Computed values

Formula & Symmetry & System & Functional & Remark & Result & experimental value \\
\hline
spinel MnO2 & - & - & HSE & not the ground state & calculated band-gap energy 3.11 eV & MnO2 (β, P42/mnm): band gap 0.26 eV \\
HfPd4Au4 & I4/mmm & (001) surface, 3.9 Å film & BEEF-vdW & doubtful: it includes the strain energy of another functional's geometry & surface energy γ 1.31 J m⁻² & - \\
orthorhombic Fe6Pt5Ni & Immm & neutral V_Fe (next to 4 Fe, 2 Ni and 6 Pt), 36-atom cell, from the pure elements & MACE-MPA-0 (machine-learned potential) & - & E_form 1.44 eV & - \\
chalcopyrite AgInSe2 & I-42d & Pt_In, 1 in 8 & GGA-PBEsol & - & substitution energy 2.21 eV & - \\
(110)-oriented orthorhombic TiNbSi4 surface & F222 & 4.1 Å film & GGA-PBEsol & - & average distance from each atom to its closest neighbor 2.489 angstrom; film thickness measured between the outermost atomic centers 2.273 angstrom; closest atom–atom distance 2.447 angstrom & - \\
Mn3Co2Pt2Ni5 & Pm & Ag substituting for Pt (next to 4 Co, 4 Mn, 2 Ni and 2 Pt), 1 in 4 & r²SCAN & doubtful: the cell isn't fully relaxed & mean density of states in a window of roughly ±0.4 eV centred on EF 0.605 states/eV per atom; spin polarization near the Fermi level -44.27 %; net μ_spin per cell 38.41 μ_B; largest local magnetic moment (spin contribution) 3.811 μ_B & - \\
(010)-oriented orthorhombic TiW3 surface & Immm & 8.9 Å film & r²SCAN & - & calculated band-gap energy 0.00 eV & - \\
orthorhombic Hf3P & Cmcm & neutral V_Hf (10-fold site), 24-atom cell & r²SCAN & - & average displacement of first-nearest-neighbor atoms away from the defect site -0.017 angstrom; largest displacement magnitude among host-lattice atoms 0.104 angstrom & - \\
tetragonal ZrInTe & I4/mmm & - & MACE-MPA-0 (machine-learned potential) & - & incompressibility 80 GPa & - \\
CuNi3Al6 & Amm2 & - & r²SCAN & - & mean density of states in a window of roughly ±0.4 eV centred on EF 0.217 states/eV per atom & - \\
Y6AsSe5 & C2/m & neutral O interstitial, 36-atom cell, from the pure elements & HSE & doubtful: it includes the strain energy of another functional's geometry & E_form -4.26 eV & - \\
Sc4FeCo3 & I4/mmm & (100) surface, 8.7 Å film & r²SCAN & - & average distance from each atom to its closest neighbor 2.628 angstrom; film thickness measured between the outermost atomic centers 6.825 angstrom; closest atom–atom distance 2.568 angstrom & - \\